Simulation summary

With r2SCAN+rVV10, we obtain for the reaction O-H* + HfCl4 → O-HfCl3* + HCl (first ligand exchange) on hydroxylated β-Ga2O3(010), with 5.8 terminal OH and 5.8 bridging OH per nm² (1.37 nm² cell) a Hf–O distance for the bond formed in the reaction, in the product of 1.88 angstrom. With r2SCAN+rVV10, we obtain for the reaction HfCl4 → HfCl3* + Cl* (dissociative adsorption) on bare Cu2O(111) (1.24 nm² cell) (remark: the reference surface relaxed to a lower form) a Hf–O distance for the bond formed in the reaction, in the product of 1.92 angstrom and a Cl–Cu distance for the bond formed in the reaction, in the product of 2.07 angstrom. With r2SCAN+rVV10, we obtain for the reaction O-H* + Hf(OtBu)4 → O-Hf(OtBu)3* + tBuOH (Hf(OtBu)4 = tetrakis(tert-butoxo)hafnium) on hydroxylated (-111) surface of monoclinic ZrO2, with 4.5 bridging OH groups per nm² (simulation cell cross-section 1.33 nm²) a Hf-O distance of the bond formed in the reaction, in the product geometry of 2.06 angstrom. With r2SCAN+rVV10, we obtain for the reaction HfCp2Me2 → Hf(C5H5)2Me* + Me* (HfCp2Me2 = bis(cyclopentadienyl)dimethylhafnium) on a-HfO2 with an OH site density of 6.7 sites/nm² (simulation cell cross-section 1.19 nm²) (remark: one patch of a glass that a learned potential made) a Hf-O distance of the bond formed in the reaction, in the product geometry of 2.09 angstrom and a C-Hf distance of the bond formed in the reaction, in the product geometry of 2.32 angstrom. With r2SCAN+rVV10, we obtain for the reaction O-H* + Hf(NEtMe)4 → O-Hf(NEtMe)3* + HNEtMe (Hf(NEtMe)4 = tetrakis(ethylmethylamido)hafnium) on amorphous WO3 with 4.1 OH per nm² (a model of tungsten's native oxide) (1.46 nm² cell) (remark: one patch of a glass that a learned potential made) a Hf-O distance of the bond formed in the reaction, in the product geometry of 2.07 angstrom. With r2SCAN+rVV10, we obtain for the reaction Hf(NEtMe)4 → Hf(NEtMe)3* + NEtMe* (dissociative adsorption) on pristine α-Al2O3(0001) (periodic surface cell, 1.37 nm²) a Hf–O distance for the bond formed in the reaction, in the product of 2.23 angstrom and a N–Al distance for the bond formed in the reaction, in the product of 1.82 angstrom. Calculations on the reaction O-H* + (O)2Hf(C5H5)(NMe2)* → (O)3Hf(C5H5)* + HNMe2 (later ligand exchange; following O-H* + HfCp(NMe2)3 → O-Hf(C5H5)(NMe2)2* + HNMe2 and then O-H* + O-Hf(C5H5)(NMe2)2* → (O)2Hf(C5H5)(NMe2)* + HNMe2; the grafted Hf is bonded to two O of the surface) on amorphous SiO2 with 4.1 OH per nm² (1.45 nm² cell) with r2SCAN+rVV10 (remark: may be largely strain; one patch of a glass that a learned potential made) yield a Hf–O distance for the bond formed in the reaction, in the product of 1.99 angstrom.